At the ωB97X-D3(BJ) level, gaseous ZrPhCl3⁻ (doublet, anion of: trichloro(phenyl)zirconium) shows a distance from central Zr to ligand C of 2.251 Å, a distance from central Zr to ligand Cl of 2.431 Å, a smallest C–Zr–Cl bond angle of 99 degrees, a θ<sub>max</sub>(C–Zr–Cl) of 119 degrees, a min ∠Cl-Zr-Cl of 105 degrees and a maximum Cl–Zr–Cl valence angle of 130 degrees.
At the PBE0-D3(BJ) level, gaseous ZrEt3 shows a R(Zr-C), central atom-ligand of 2.199 Å, a partial charge on the central Zr from IAO population analysis of 1.08 e and a central-atom Zr charge from Bader charge analysis of 1.67 e.
At the PBE0-D3(BJ) level, gaseous Zr(tBu)(OMe)3 shows a R(Zr-C), central atom-ligand of 2.249 Å, a R(Zr-O), central atom-ligand of 1.924 Å, a partial charge on the central Zr from IAO population analysis of 1.52 e and a central-atom Zr charge from Bader charge analysis of 2.49 e.
According to PBE0-D3(BJ), gaseous Zr(CF3)Cl3 has a R(Zr-C), central atom-ligand of 2.289 Å, a R(Zr-Cl), central atom-ligand of 2.310 Å, a partial charge on the central Zr from IAO population analysis of 1.28 e and a central-atom Zr charge from Bader charge analysis of 2.33 e.